Computed values

formula & space group & functional & mean density of states in a window of roughly ±0.2 eV centred on E$_{F}$ [states/eV per atom] & spin polarisation of the electronic states near the Fermi level [%] & VRH shear modulus G [GPa] & Young's modulus E in the Hill approximation [GPa] & elastic modulus C$_{11}$ [GPa] & elastic modulus C$_{12}$ [GPa] \\
\hline
FeLiO$_{6}$Pb$_{2}$ & No. 146 & PBEsol & 0.335 & -70.61 & 45.77 & 114.1 & 193.4 & 80.21 \\